Calculated properties

At the DFT (PBEsol) level, Al5InN5Sb (P3m1) (biaxial ε∥ = +1%, (0001) plane) shows an energy relative to the unstrained cell of 2.388 meV/atom and a mean in-plane stress, positive in tension of 2.843 GPa.

At the DFT (PBE) level, ordered Sc0.5Al0.5N (P4/mmm) (biaxial ε∥ = +1.6%, (110) plane) shows an energy relative to the unstrained cell of 6.275 meV/atom and a mean in-plane stress, positive in tension of 6.128 GPa.

At the DFT (PBE) level, potassium yttrium tetrafluoride (KYF4) (R-3m) ([0001], [1-100] shear strain component = +4.5%) shows an energy relative to the unstrained cell of 2.600 meV/atom and a shear stress of 1.094 GPa.

At the DFT (PBEsol) level, Hf2PtNiSn2 (R3m) (+1.5% biaxial strain in the (0001) plane, other dimensions held) shows an energy relative to the unstrained cell of 8.955 meV/atom and a mean in-plane stress, positive in tension of 4.803 GPa.

At the PET-OMAD-S (machine-learned potential) level, ordered AlP0.5Sb0.375As0.125 (R3m) (biaxial ε∥ = -1.5%, (0001) plane) shows an energy relative to the unstrained cell of 4.674 meV/atom and a mean in-plane stress, positive in tension of -2.104 GPa.

According to DFT (LDA), rutile tin dioxide (P42/mnm) ([100], [001] shear strain component = +1.5%) (remark: doubtful: it includes the strain energy of another functional's geometry) has an energy relative to the unstrained cell of 0.664 meV/atom.

According to PET-OMAD-S (machine-learned potential), Sn7Si5 (P3m1) (-2% biaxial strain in the (0001) plane) has an energy relative to the unstrained cell of 7.069 meV/atom and a mean in-plane stress, positive in tension of -2.056 GPa.

According to EAM (force field), CoCuNi6 (P4/mmm) ([001] axis strained uniaxially by +1.6%) has an energy relative to the unstrained cell of 1.144 meV/atom and a uniaxial stress, positive in tension of 2.107 GPa.

At the PET-OMAD-S (machine-learned potential) level, HfN6Zr5 (C2/m) (biaxial ε∥ = +0.75%, (010) plane) shows an energy relative to the unstrained cell of 1.774 meV/atom and a mean in-plane stress, positive in tension of 3.220 GPa.

At the DFT (PBE) level, Ga8P7Sb (Cm) (+4.5% uniaxial strain along [010]) shows an energy relative to the unstrained cell of 15.18 meV/atom and a uniaxial stress, positive in tension of 4.863 GPa.

At the PET-MAD-S 1.6 (machine-learned potential) level, B2NP (R3m) (biaxial ε∥ = +0.8%, (11-20) plane) shows an energy relative to the unstrained cell of 1.785 meV/atom and a mean in-plane stress, positive in tension of 4.025 GPa.

At the PBE+D3 level, trigonal tellurium ([1-100], [0001] shear strain component = +4.5%) shows an energy relative to the unstrained cell of 9.383 meV/atom and a shear stress of 2.081 GPa.